Calculated properties

| Crystal | Space group | System | Functional | Remark | Resistivity from phonons at 300 K (in the basal plane) [μΩ cm] | Resistivity from phonons at 300 K (along c) [μΩ cm] | Electron-phonon coupling constant λ | Electrons' mean free path at 300 K [nm] | measured |
|---|---|---|---|---|---|---|---|---|---|
| AlHfZn intermetallic | I4mm, tetragonal | - | r2SCAN | - | 14.05 | 40.18 | 0.404 | 7.005 | - |
| ordered W0.5Mo0.5Al5 | P312, trigonal | - | r2SCAN | - | 10.48 | 14.91 | 0.168 | 22.40 | - |
| TiRh2Pd | P4/mmm | - | r2SCAN | - | 13.48 | 14.29 | 0.343 | 6.873 | - |
| Ni4AgAl5 intermetallic | P4/mmm, tetragonal | - | r2SCAN | - | 6.609 | 9.132 | 0.285 | 16.86 | - |
| PtLaGe2Si | I4mm, tetragonal | - | r2SCAN | - | 15.93 | 41.38 | 0.396 | 10.01 | - |
| ordered TaGe0.5Si1.5 | P4/nmm, tetragonal | - | r2SCAN | - | 9.412 | 13.58 | 0.295 | 13.32 | TaGe0.5Si1.5 (alloy, P6222): resistivity = 73 μΩ cm (298 K) |
| TiVW intermetallic | P3m1, trigonal | - | r2SCAN | - | 33.74 | 24.80 | 0.744 | 3.380 | - |
| SrMgIn3 | I-4m2 | - | r2SCAN | - | 15.33 | 33.59 | 0.300 | 14.56 | - |
| lanthanum gallium germanide LaGa2Ge2 | P-3m1, trigonal | - | r2SCAN | - | 32.61 | 138.9 | 0.597 | 4.973 | - |
| LaCuZn2 intermetallic | R3m, rhombohedral | in the LaPtZn2 lattice | r2SCAN | - | 45.40 | 187.9 | 1.156 | 3.619 | - |
| HfTiCAs | P63mc, hexagonal | - | r2SCAN | - | 38.20 | 74.03 | 0.747 | 2.795 | - |
| Co2NiSiGe | P-6m2, hexagonal | pressure: 3 GPa | PBEsol | - | 12.13 | 22.60 | 0.205 | 8.097 | - |
| Ti3Mo3IrCu intermetallic | R3, rhombohedral | - | r2SCAN | - | 102.3 | 77.00 | 0.627 | 2.082 | - |
| Pt3In2Cu intermetallic | P-3m1, trigonal | in the Pt3Ag2Cu lattice | PBEsol | - | 9.757 | 7.777 | 0.336 | 11.37 | - |
| Ba2P | I41/amd | - | PBEsol | doubtful | 60.94 | 82.49 | 0.252 | 6.026 | - |
| Sc3PtNi2 intermetallic | P4/mmm, tetragonal | - | r2SCAN | - | 10.35 | 11.21 | 0.327 | 7.860 | - |